We ran r2SCAN+rVV10 on neodymium-doped ZrO2 in the polar Pca2_1 phase, Nd on 6.25% of cation sites with compensating V_O on 1.56% of O sites ((001) thin film under -2% biaxial strain, one quasirandom Zr30Nd2O63 supercell) (remark: not checked against measurements) and found that its direction-averaged clamped-strain static permittivity is 25.0, its out-of-plane static dielectric constant at fixed strain is 29.9, its direction-averaged optical permittivity is 5.02, its clamped static relative permittivity along a (long axis) is 20.5, its ε_22^S (static) is 24.5 and its static relative permittivity ε_r along the polar c-axis at constant strain is 29.9. We ran DFT-LDA on the polar Pca2₁ phase of Hf0.5Zr0.5O2 with 3.12 cat.% Ga and F on 1.56% of anion sites (cell and ions relaxed to zero stress, single Zr16Hf15GaO63F SQS cell) and found that its direction-averaged clamped-strain static permittivity is 22.9, its clamped static relative permittivity along a (long axis) is 20.4, its ε_22^S (static) is 24.8 and its static relative permittivity ε_r along the polar c-axis at constant strain is 23.6. When t-phase ZrO2 (P42/nmc) doped with 6.25% La (cation-site basis) and 3.12% Cl (anion-site basis) (cell and ions relaxed to zero stress, single Zr30La2O62Cl2 SQS cell) is calculated with r2SCAN+rVV10 (remark: this method missed its lab check; the tetragonal cell is distorted, and is tetragonal only on average), the direction-averaged clamped-strain static permittivity is 32.4, the smallest principal component of the clamped static dielectric tensor is 23.3, the intermediate principal component of the static permittivity tensor (clamped) is 31.4 and the highest principal static relative permittivity at constant strain is 42.3. We ran HSE06 hybrid DFT on Pca2₁ Hf0.5Zr0.5O2 with Sr on 6.25% and W on 6.25% of the cation sites (cell and ions relaxed to zero stress, single Hf14Zr14Sr2W2O64 SQS cell) and found that its direction-averaged clamped-strain static permittivity is 26.6, its clamped static relative permittivity along a (long axis) is 21.3, its ε_22^S (static) is 29.6 and its static relative permittivity ε_r along the polar c-axis at constant strain is 28.8. We ran r2SCAN+rVV10 on tetragonal (P42/nmc) HfO2 with Y on 3.12% of the cation sites and V on 3.12% of the cation sites (stress-free, one quasi-random Hf30YVO64 cell) (remark: this method missed its lab check; the tetragonal cell is distorted, and is tetragonal only on average; the cell is held, and may deform if free; linear only in small fields) and found that its direction-averaged clamped-strain static permittivity is 35.5, its smallest principal component of the clamped static dielectric tensor is 19.1, its intermediate principal component of the static permittivity tensor (clamped) is 38.6 and its highest principal static relative permittivity at constant strain is 48.8. When a (001) SrTiO3/CaTiO3 perovskite SL (1 and 3 cation planes in turn, stress-free, space group Pmc21, pseudocubic axes a ≤ b, single domain at 0 K and fixed strain) is calculated with r2SCAN+rVV10 with PBEsol's Born charges and ε∞ (remark: this method missed its lab check; functionals disagree over twofold along one direction; omits the quantum motion that keeps real SrTiO3 non-polar), the isotropic average of the static dielectric tensor is 242, the out-of-plane static dielectric constant is 337, the static dielectric constant along a is 194, the total (electronic + ionic) dielectric constant along b is 194 and the c-axis static dielectric constant is 337. We ran r2SCAN+rVV10 on tetragonal (P42/nmc) HfO2 with Se on 3.12% of the anion sites (stress-free, Hf32O62Se2 cell) (remark: this method missed its lab check; the tetragonal cell is distorted, and is tetragonal only on average) and found that its direction-averaged clamped-strain static permittivity is 33.1, its smallest principal component of the clamped static dielectric tensor is 19.9, its intermediate principal component of the static permittivity tensor (clamped) is 36.1 and its highest principal static relative permittivity at constant strain is 43.3. When perovskite BaTiO3 with 1 Sc and 1 Nb both substituting for Ti per 8 formula units (Cm symmetry, lowest in energy of the configurations tested, zero-stress cell, axes a_pc ≤ b_pc ≤ c_pc, single domain at constant strain and 0 K) is calculated with r2SCAN+rVV10 with PBEsol's Born charges and ε∞ (remark: this method missed its lab check; the cell is polar, so this may be a frozen ferroelectric's response), the isotropic average of the static dielectric tensor is 59.4, the static dielectric constant along a is 73.7, the total (electronic + ionic) dielectric constant along b is 73.7 and the c-axis static dielectric constant is 30.8.